Calculated properties

compound & space group & case & theory & remark & result \\
\hline
GeSi2N4 & Cc & C substituting for N (site 4 of 4), 1 in 16 & PW91 & - & net magnetic moment of the simulation cell (spin only) 1 Bohr magnetons; maximum local spin moment 0.504 Bohr magnetons \\
willemite-II silicon nitride & - & neutral vacancy on the N sublattice, 28 atoms per supercell & GGA-PBE & - & net magnetic moment of the simulation cell (spin only) 1 Bohr magnetons; maximum local spin moment 0.105 Bohr magnetons \\
W2S3Se & P3m1 & neutral vacancy on the W sublattice (next to 6 S), (0001)-oriented, in-plane biaxial strain of +1%, supercell size 24 atoms & PBE+rVV10L & doubtful: the moment doesn't fit the electron count, so bands are partly filled on this k-mesh & net magnetic moment of the simulation cell (spin only) 0.685 Bohr magnetons; maximum local spin moment 0.108 Bohr magnetons \\
LaBi2O4Br & P4/mmm & Sn substituting for Bi, 12.5% Sn & GGA-PBE & doubtful & net magnetic moment of the simulation cell (spin only) 0.999 Bohr magnetons \\
HfTi3O8 & Cmmm & vanadium substitutional on Ti (site 1 of 2), site fraction 1/6 & WC & - & net magnetic moment of the simulation cell (spin only) 1 Bohr magnetons; maximum local spin moment 0.849 Bohr magnetons \\
Y6InAlN8 & C2/m & neutral vacancy on the Y sublattice (site 3 of 3), 32 atoms per supercell & GGA-PBEsol & doubtful: the moment doesn't fit the electron count, so bands are partly filled on this k-mesh & net magnetic moment of the simulation cell (spin only) 1.675 Bohr magnetons; maximum local spin moment 0.174 Bohr magnetons \\
SrCu2O2 & I41/amd & N substituting for O, 12.5% N & PBEsol+D3(BJ) & - & net magnetic moment of the simulation cell (spin only) 0.990 Bohr magnetons; maximum local spin moment 0.163 Bohr magnetons \\
Al5P4As & R3m & neutral Al vacancy (site 3 of 5), 30-atom cell & PBEsol+D3 & doubtful: the moment doesn't fit the electron count, so bands are partly filled on this k-mesh & net magnetic moment of the simulation cell (spin only) 1.667 Bohr magnetons; maximum local spin moment 0.167 Bohr magnetons \\
Bi4Se3Te3 & Cm & Si substitutional on Bi (site 3 of 4), site fraction 1/12 & rVV10 & doubtful: the moment doesn't fit the electron count, so bands are partly filled on this k-mesh & net magnetic moment of the simulation cell (spin only) 0.778 Bohr magnetons; maximum local spin moment 0.139 Bohr magnetons \\
w-aluminum nitride & - & Ge substitutional on Al, site fraction 1/18 & GGA-PBEsol & doubtful: the cell isn't fully relaxed & net magnetic moment of the simulation cell (spin only) 0.926 Bohr magnetons; maximum local spin moment 0.126 Bohr magnetons \\
InGa2Al3N6 & P3m1 & Cd substitutional on Ga (site 2 of 2), site fraction 1/6 & SCAN & doubtful & net magnetic moment of the simulation cell (spin only) 0.250 Bohr magnetons; maximum local spin moment 0.070 Bohr magnetons \\
SnSiO4 & Cmmm & In substitutional on Si, site fraction 1/4 & B3LYP & doubtful & net magnetic moment of the simulation cell (spin only) 0.000 Bohr magnetons; maximum local spin moment 0.000 Bohr magnetons \\